Simulation summary

Task: estimate the DFT (PBE) result for As1 Au1 Cl1 In1(100) in Pmn21, No. 31 (t_film = 6.1 Å).
Answer: E_vac − E_CBM 5.74 eV